With LAK on r²SCAN geometries, we obtain for an O atom (bonded to 1 In, 1 Ga and 1 Zn; to 1 Ga and 2 Zn without the defect; 2.64 Å from the defect) at an O vacancy holding one H (charge +1; as H on metal; the missing O was bonded to 2 In and 2 Zn; nearest metals Zn at 1.7 Å, In at 2.3 Å, Zn at 2.4 Å, In at 2.8 Å and Zn at 4.3 Å) in InGaZnO4 in a low-density amorphous state at 5.24 g/cm³ (remark: such values missed their lab check; a learned potential made the glass; includes a lasting rearrangement of the glass) a quadrupole coupling C_Q of ¹⁷O of 4.11 MHz.